Simulation summary

With r²SCAN, we obtain for BaCaSi [No. 62] a shear modulus of elasticity of 20 GPa and a Young's modulus of elasticity of 51 GPa. Calculations on Cu2BeGeS4 [I-42m] with r²SCAN yield a shear modulus of elasticity of 44 GPa and a Young's modulus of elasticity of 113 GPa. With r²SCAN, we obtain for NiAs-type BeTe a shear modulus of elasticity of 15 GPa and a Young's modulus of elasticity of 41 GPa. With r²SCAN+rVV10, we obtain for Si3As4O12 [No. 220] a shear modulus of elasticity of 38.5 GPa and a Young's modulus of elasticity of 83.4 GPa. With r²SCAN, we obtain for CsSi8H [No. 11] a shear modulus of elasticity of 38 GPa and a Young's modulus of elasticity of 91 GPa. With r²SCAN+rVV10, we obtain for Na2TaN2 [R-3m] a shear modulus of elasticity of 35 GPa and a Young's modulus of elasticity of 92 GPa. Calculations on ScAl3O6 [No. 8] with r²SCAN yield a shear modulus of elasticity of 93 GPa and a Young's modulus of elasticity of 238 GPa. Calculations on NaNbO3 [No. 7] with r²SCAN yield a shear modulus of elasticity of 50 GPa and a Young's modulus of elasticity of 131 GPa. With r²SCAN, we obtain for LiRu4RhPd2 [P-3m1] a shear modulus of elasticity of 95 GPa and a Young's modulus of elasticity of 245 GPa. Calculations on Ta2O3F3 [No. 166] with r²SCAN yield a shear modulus of elasticity of 68 GPa and a Young's modulus of elasticity of 180 GPa. With r²SCAN, we obtain for ordered Ba0.5Ca0.5ZnO2 [No. 8] a shear modulus of elasticity of 44.6 GPa and a Young's modulus of elasticity of 117 GPa. Calculations on Ir2SnSb4Te [No. 58] with r²SCAN yield a shear modulus of elasticity of 65 GPa and a Young's modulus of elasticity of 162 GPa. Calculations on V7SbO20 [No. 85] with r²SCAN+rVV10 yield a shear modulus of elasticity of 42 GPa and a Young's modulus of elasticity of 99 GPa. With r²SCAN+rVV10, we obtain for MoO3 [No. 157] a shear modulus of elasticity of 41 GPa and a Young's modulus of elasticity of 109 GPa. Calculations on CuMgF4 [No. 12] with r²SCAN+U yield a shear modulus of elasticity of 40.4 GPa and a Young's modulus of elasticity of 107 GPa. With r²SCAN, we obtain for Ca2MgAl3Si3P [Pm] a shear modulus of elasticity of 49 GPa and a Young's modulus of elasticity of 117 GPa. Calculations on Zr2Mo3Al [No. 194] with r²SCAN yield a shear modulus of elasticity of 62 GPa and a Young's modulus of elasticity of 165 GPa. Calculations on Ca2Ir3In [No. 166] with r²SCAN yield a shear modulus of elasticity of 45 GPa and a Young's modulus of elasticity of 121 GPa. Calculations on BaAgInTe2 [No. 160] with r²SCAN yield a shear modulus of elasticity of 13 GPa and a Young's modulus of elasticity of 35 GPa. With r²SCAN+rVV10, we obtain for CaSO4 [No. 14] a shear modulus of elasticity of 29 GPa and a Young's modulus of elasticity of 74 GPa. In experiments on CaSO4 (anhydrite, Cmcm), the shear modulus is 29.1 GPa (isotropic polycrystalline average) and the Young's modulus is 79 GPa. With r²SCAN, we obtain for CsSc2SbO6 [No. 148] a shear modulus of elasticity of 27 GPa and a Young's modulus of elasticity of 70 GPa. With r²SCAN+rVV10, we obtain for LiInSe2 [No. 141] a shear modulus of elasticity of 32.3 GPa and a Young's modulus of elasticity of 78.7 GPa. Calculations on Zr2Ag5B2 [P-3m1] with r²SCAN yield a shear modulus of elasticity of 50 GPa and a Young's modulus of elasticity of 130 GPa. Calculations on CuBi [Pmma] with r²SCAN+rVV10 yield a shear modulus of elasticity of 15 GPa and a Young's modulus of elasticity of 40 GPa. Calculations on CaTa2N4 [No. 12] with r²SCAN yield a shear modulus of elasticity of 96 GPa and a Young's modulus of elasticity of 240 GPa. Calculations on ordered TcSe1.5S0.5 [No. 2] with r²SCAN+rVV10 yield a shear modulus of elasticity of 31 GPa and a Young's modulus of elasticity of 78 GPa. With r²SCAN+U, we obtain for Pr4Cu4O11 [No. 10] a shear modulus of elasticity of 59 GPa and a Young's modulus of elasticity of 157 GPa. With r²SCAN+rVV10, we obtain for Bi2Ge3Te6 [No. 166] a shear modulus of elasticity of 26 GPa and a Young's modulus of elasticity of 63 GPa. Calculations on Li2YZr2N4 [R-3m] with r²SCAN yield a shear modulus of elasticity of 136 GPa and a Young's modulus of elasticity of 322 GPa. Calculations on Ti2SiN [No. 194] with r²SCAN yield a shear modulus of elasticity of 123 GPa and a Young's modulus of elasticity of 305 GPa. With r²SCAN, we obtain for Mo2Co [No. 140] a shear modulus of elasticity of 117 GPa and a Young's modulus of elasticity of 305 GPa. With r²SCAN, we obtain for HfZr2TiPt4 [Pm] a shear modulus of elasticity of 59 GPa and a Young's modulus of elasticity of 160 GPa.